Simulation summary

Crystal & Symmetry & System & Method & Remark & Result \\
\hline
LaAg2GeSi & I4mm & - & SevenNet-l3i5 (machine-learned potential) & without LO-TO splitting & top zone-centre optical mode 327 cm^-1 \\
Zn4As2IBr & I-4 & - & rev-vdW-DF2 & - & ΔEf -0.44 eV per atom \\
Ca4Nb2S9 & P6_3/m & - & r²SCAN & doubtful & hole effective mass mh* harmonically averaged over directions 1.137 m_0 \\
LaInZnSn & Pmmm & - & LDA & doubtful & average Fermi velocity 6.050 10⁵ m/s \\
Nb2Fe & P-3m1 & lattice parameters set to Nb2Ru values & HSE06 & doubtful; without LO-TO splitting & top zone-centre optical mode 236 cm^-1 \\
ordered GaP0.5As0.25Sb0.25 & P3m1 & - & PET-OMat-S (machine-learned potential) & - & stiffness matrix element C44 29.83 GPa; Poisson's ratio from the Hill-averaged bulk and shear moduli 0.260; hardness (Vickers, empirical estimate) 5.137 GPa; polycrystalline longitudinal elastic wave velocity vl 4.726 km/s; S-wave velocity of the polycrystalline material 2.692 km/s; Debye temperature from elastic constants 309.9 K \\
Pb4SnTe5 & Immm & - & PET-OMat-S (machine-learned potential) & - & G_VRH 18.15 GPa; Young's modulus E in the Hill approximation 46.79 GPa; Poisson's ratio from the Hill-averaged bulk and shear moduli 0.289; polycrystalline longitudinal elastic wave velocity vl 2.852 km/s; S-wave velocity of the polycrystalline material 1.553 km/s; Debye temperature from elastic constants 157.7 K \\
SrTaP2O8 & C2/m & +2% (001) biaxial strain & PBEsol & - & a-axis length 8.406 Å; unit-cell edge length b 5.429 Å; unit-cell parameter c 7.232 Å; density 4.617 g/cc; average distance from each atom to its closest neighbor 1.661 Å; shortest P–X distance (X in the first shell) 1.507 Å \\
2H-WTe2 & - & - & vdW-DF-cx & - & V/N 25.1 Å3/atom \\
NbPd2 & Immm & -1% (100) biaxial strain & PBEsol & - & density of states within about 0.2 eV of the Fermi energy 0.610 states/eV per atom; average Fermi velocity 5.409 10⁵ m/s; E_strained − E_unstrained 3.736 meV atom⁻¹; mean in-plane stress σ∥ (positive = tensile) -3.751 GPa \\
C2H3AgClN & P2_1/m & under an applied pressure of 4.5 GPa & r2SCAN+D3(BJ) & - & V/N 11.0 Å3/atom \\
RhSi2 & Fm-3m & - & WC & without LO-TO splitting & top zone-centre optical mode 286 cm^-1 \\